When an O atom (bonded to 2 Al at 1.71 to 1.77 Å with an angle of 111°; 4.7 Å from the defect's centre; 3.1 Å into the amorphous Al2O3 from the interface at the Si face (0001) of 4H-SiC) at interstitial H (charge -1; 2.9 Å into the amorphous Al2O3 from the interface at the Si face (0001) of 4H-SiC) in a stack of 4H-SiC(0001)/Al2O3 interface structure is calculated with PBEsol ΔSCF on HSE06 geometries (remark: atoms' shifts narrowly missed their lab check; one small model of the interface; includes a wider rearrangement of the stack), the core-level O 1s binding-energy shift (relative to the same atom without the defect) is -0.68 eV, the initial-state part of the O 1s shift (relative to the same atom without the defect) is -0.78 eV and the final-state (screening) part of the O 1s shift (relative to the same atom without the defect) is 0.10 eV.

When an O atom (bonded to 1 H at 0.99 Å, 1 Zn at 1.98 Å and 1 In at 2.01 Å; bonded to the added H; 0.9 Å into the amorphous InGaZnO4 from the interface) at a Ga vacancy with added H (charge 0; 1.3 Å into the amorphous InGaZnO4 from the interface) in a stack of a-SiO2 on a-InGaZnO4 (model 2) is calculated with PBEsol ΔSCF on HSE06 geometries (remark: atoms' shifts narrowly missed their lab check; one small model of the interface; includes a wider rearrangement of the stack; atoms move off their sites), the core-level O 1s binding-energy shift (relative to the mean line inside the amorphous InGaZnO4 without the defect) is 0.56 eV, the initial-state part of the O 1s shift (relative to the mean line inside the amorphous InGaZnO4 without the defect) is -0.16 eV and the final-state (screening) part of the O 1s shift (relative to the mean line inside the amorphous InGaZnO4 without the defect) is 0.72 eV.

When an O atom (bonded to C; O-C 1.14 Å) of intact adsorbed Mo(CO)6 on pristine (0001) facet of hexagonal-phase La2O3 (surface coverage 0.83 nm⁻²) is calculated with HSE06 ΔSCF on r2SCAN+rVV10 geometries (remark: not checked against measurements; a bond of the surface opens; a little less sure, as it converged slowly), the core-level O 1s binding-energy shift (relative to O bonded to C in gaseous hexacarbonylmolybdenum) is -1.60 eV.

We ran HSE06 ΔSCF on r2SCAN geometries on an O atom (neighbours Ga at 1.84 Å (which has 4 O), In at 2.12 Å (5 O), In at 2.16 Å (5 O); 3.27 Å from the defect) at an O vacancy with one H 3.4 Å away (charge -1; as H on metal; the missing O was bonded to 3 In and 1 Ga; the metals nearest to the vacant site are Ga at 1.5 Å, Zn at 1.9 Å, Ga at 2.2 Å, Zn at 3.2 Å and Ga at 3.3 Å) in amorphous InGaZnO4 (remark: not checked against measurements; a learned potential made the glass; metals trap two of the electrons, and in HSE06 such forms are almost never as stable as charge +1; without the cell's charged background, about 0.2 eV higher per unit of positive charge) and found that its core-level O 1s binding-energy shift (relative to its element's mean in the defect-free film) is -0.06 eV.